Simulation summary

Formula & Symmetry & Case & Functional & Remark & Result \\
\hline
Ti₃CuAl₈ & Imm2, no. 44 & neutral Ti vacancy defect (site 2 of 3), 24 atoms per supercell & r2SCAN & - & N(E) within ~0.4 eV of EF 0.465 states/eV per atom \\
YMn₂Ga₂C & P4/mmm, no. 123 & neutral C vacancy defect, 24 atoms per supercell & PBEsol+DMFT & - & maximum dynamically screened moment of a d shell in the paramagnetic state 2.143 μ_B; maximum equal-time d-shell moment 2.771 μ_B \\
V₁₂AuSi₃ & Pmmm, no. 47 & Ta at the vanadium position (site 4 of 5), 1/24 substitution & r2SCAN & - & ΔE_sub 0.4 eV \\
Nb₃WO₆ & P1, no. 1 & neutral interstitial H atom, 30 atoms per supercell & HSE06 & doubtful: the cells may differ in a second way, such as a distortion that only some of them made, so their differences needn't come from the stated change & N(E) within ~0.4 eV of EF 0.183 states/eV per atom \\
Hf3TiS2Se6 & C2/m & sheet, 2 layers & r2SCAN+D3(BJ) & - & calculated minimum direct energy gap 0.405 eV \\
AgIn₃As₂Se₂ & P-4m2, no. 115 & S at the As position, 1/8 substitution & r2SCAN & - & calculated energy of the lowest unoccupied state relative to the highest occupied state 0.000 eV \\
GaAl₂B₂P₂N₃ & Cm, no. 8 & - & r2SCAN & - & N(E) within ~0.4 eV of EF 0.038 states/eV per atom \\
FePt₃Ga & C2/c, no. 15 & - & TM & - & N(E) within ~0.2 eV of EF 0.463 states/eV per atom; electron spin polarization in an energy window around EF -23.30 %; largest local magnetic moment (spin contribution) 3.133 μ_B \\
MgScPd4Ga2 & R-3m & - & PBEsol & - & N(E) within ~0.2 eV of EF 0.412 states/eV per atom; Hill-averaged shear modulus GH 35.55 GPa; Hill Young's modulus EH 98.36 GPa; C11 208.8 GPa; C12 112.1 GPa; C13 99.48 GPa \\
Ni6Zn2C & Fm-3m & Ag substituting for Zn, 1 in 8 & PBEsol & - & ΔE_sub 1.6 eV \\
Hf₂Pt₃Se₅Te₅ & Cm, no. 8 & As at the Se position (site 1 of 5), 1/10 substitution & rVV10 & doubtful: it relaxed to a cell whose proportions differ from the given one's by over 8% & ΔE_sub 0.1 eV \\
LiMnAsO₅ & P-1, no. 2 & - & WC & - & largest local magnetic moment (spin contribution) 2.505 μ_B \\
Ta₃Nb₃Pt₂ & R32, no. 155 & - & PET-OMAD-S (machine-learned potential) & - & cell volume per atom 17 Å^3/atom \\
(100)-oriented LaAu₂Ag₂ surface & I4/mmm, no. 139 & 4.0 Å thick layer & LDA & doubtful: it includes the strain energy of another functional's geometry & surface formation energy 1.2 J/m² \\
Cd₂SSe & P-1, no. 2 & neutral S vacancy defect (site 1 of 2), 36 atoms per supercell & r2SCAN & - & calculated largest gap near EF 0.313 eV; calculated energy of the lowest unoccupied state relative to the highest occupied state 0.000 eV \\
(100)-oriented YMoN₃ surface & Ama2, no. 40 & 11.2 Å thick layer & HSE06 & - & surface formation energy 1.3 J/m² \\
MgAgSn & I4/mmm & neutral Mg vacancy, 30-atom cell, from the pure elements & r2SCAN & doubtful & energy of formation 0.9 eV \\
Mg₂YAg & Cmcm, no. 63 & neutral interstitial O atom, 32 atoms per supercell & PBEsol & - & N(E) within ~0.4 eV of EF 0.595 states/eV per atom \\
(11-20)-oriented Hf₃O surface & P6₃22, no. 182 & 8.3 Å thick layer & HSE06 & doubtful: it includes the strain energy of another functional's geometry & surface formation energy 2.7 J/m² \\
Hf₄TaNbSe₆Te₆ & P1, no. 1 & - & r2SCAN & doubtful: it includes the strain energy of another functional's geometry & enthalpy of formation -1.0 eV per atom \\
In₇AsSb₆ & Cm, no. 8 & Pb at the In position (site 7 of 7), 1/21 substitution & HISS & - & N(E) within ~0.4 eV of EF 0.077 states/eV per atom \\
CdSb₂O₆ & P-31m, no. 162 & Mo at the Sb position, 1/6 substitution & revTPSS & - & net spin magnetisation per cell 0.926 μ_B; largest local magnetic moment (spin contribution) 0.688 μ_B \\
Ti₃InO & Cmcm, no. 63 & neutral Ti-on-In antisite defect, 30 atoms per supercell & r2SCAN+D3(BJ)-ATM & - & N(E) within ~0.4 eV of EF 0.664 states/eV per atom \\
Ge₆As₄SbP & Cm, no. 8 & - & rev-vdW-DF2 & doubtful: the gap is so narrow that the bands may be crossed or inverted & calculated energy band gap 0.1 eV \\